Simulation summary

1. amorphous Al2O3 with 7.2 OH per nm², reaction O-H* + IMe → O* and (IMe·H)* (IMe = 1,3-dimethylimidazol-2-ylidene), 1.11 nm² cell, gas at 10 Pa: transition-state theory on ωB97M-V//r2SCAN+rVV10 (remark: r2SCAN+rVV10 missed its lab check on sticking probabilities; no saddle was found; one patch of a glass that a learned potential made; the slab has a lower form) log10 of the forward rate per site in s⁻¹, ignoring the reverse reaction (250 °C) 4.4
2. Mo (110), bare, reaction HfI4 → HfI3* + I*, 1.12 nm² supercell, gas pressure 10 Pa: transition-state theory on r2SCAN+rVV10 (remark: this method missed its lab check on sticking probabilities; no saddle was found; the path is probably at a poor site) log10 of the forward rate per site in s⁻¹, ignoring the reverse reaction (250 °C) 3.9
3. Si(100)-(2×1):H with one H per dimer atom, reaction Si-H* + Mo(PhEt)2 → Si-Mo(PhEt)(PhEt·H)* (Mo(PhEt)2 = bis(ethylbenzene)molybdenum), 1.18 nm² supercell, gas pressure 10 Pa: transition-state theory on rev-vdW-DF2//r2SCAN+rVV10 (remark: this method missed its lab check on sticking probabilities; a lower path may exist; a structure isn't fully relaxed; an electron probably moves on adsorption; crowded by its periodic images; the saddle may be that of another motion) log10 of the forward rate per site in s⁻¹, ignoring the reverse reaction (250 °C) -8.6
4. amorphous Si3N4 with surface densities of 4.3 NH2 and 4.3 NH per nm², reaction MeSO3H → CH3SO3* + H* (MeSO3H = methanesulfonic acid), 1.16 nm² supercell, gas pressure 10 Pa: transition-state theory on HSE06-D3(BJ)//r2SCAN+rVV10 (remark: r2SCAN+rVV10 missed its lab check on sticking probabilities; its edge-sharing tetrahedra may be unusually reactive; no saddle was found; one patch of a glass that a learned potential made; the slab has a lower form) log10 of the forward rate per site in s⁻¹, ignoring the reverse reaction (250 °C) 4.4
5. W (110), bare, reaction HfCp2Me2 → Hf(C5H5)2Me* + Me* (HfCp2Me2 = bis(cyclopentadienyl)dimethylhafnium) at a full inhibitor layer of aniline (bound by aniline → C6H6N* + ½ H2; 2.0 per nm²), less one molecule per cell,, 1.48 nm² supercell, gas pressure 10 Pa: transition-state theory on optB88-vdW//r2SCAN+rVV10 (remark: not checked against measurements; with estimated vibrations) log10 of the forward rate per site in s⁻¹, ignoring the reverse reaction (250 °C) 4.0
6. clean TiN(100), reaction tBuCOOH → O2CtBu* + H* (by O-H scission, with the H going to the surface's N; tBuCOOH = pivalic acid), 1.16 nm² supercell, gas pressure 10 Pa: transition-state theory on r2SCAN+rVV10 (remark: this method missed its lab check on sticking probabilities; no saddle was found) log10 of the forward rate per site in s⁻¹, ignoring the reverse reaction (250 °C) 4.4
7. Ru (0001), bare, reaction MoO2Cl2 → MoO2Cl* + Cl* at a full inhibitor layer of butanal (bound by butanal → C4H7O* + ½ H2; 3.8 per nm²), less one molecule per cell,, 1.57 nm² supercell, gas pressure 10 Pa: transition-state theory on r2SCAN+rVV10 (remark: not checked against measurements; the inhibitors move aside, over an unknown barrier; with estimated vibrations) log10 of the forward rate per site in s⁻¹, ignoring the reverse reaction (400 °C) 4.2
8. Co (0001), bare, reaction MoO2Cl2 → MoO2Cl* + Cl* at a full inhibitor layer of ethanol (bound by EtOH → C2H5O* + ½ H2; 5.4 per nm²), less one molecule per cell,, 1.47 nm² supercell, gas pressure 10 Pa: transition-state theory on optB88-vdW//r2SCAN+rVV10 (remark: not checked against measurements; a higher saddle may lie on the way; the reference layer relaxed to a lower form; with estimated vibrations) log10 of the forward rate per site in s⁻¹, ignoring the reverse reaction (400 °C) 4.2
9. amorphous HfO2 with 6.7×10¹⁴ OH/cm², reaction PhPO3H2 → C6H6O3P* + H* (by O-H scission; PhPO3H2 = phenylphosphonic acid), 1.19 nm² supercell, gas pressure 10 Pa: transition-state theory on ωB97M-V//r2SCAN+rVV10 (remark: r2SCAN+rVV10 missed its lab check on sticking probabilities; no saddle was found; one patch of a glass that a learned potential made) log10 of the forward rate per site in s⁻¹, ignoring the reverse reaction (250 °C) 4.3
10. amorphous SiO2 with 4.1×10¹⁴ OH/cm², reaction O-H* + IiPr → O* and (IiPr·H)* (IiPr = 1,3-diisopropylimidazol-2-ylidene), 1.45 nm² supercell, gas pressure 10 Pa: transition-state theory on rev-vdW-DF2//r2SCAN+rVV10 (remark: this method missed its lab check on sticking probabilities; no saddle was found; one patch of a glass that a learned potential made; the reference surface relaxed to a lower form; the slab has a lower form) log10 of the forward rate per site in s⁻¹, ignoring the reverse reaction (250 °C) 4.3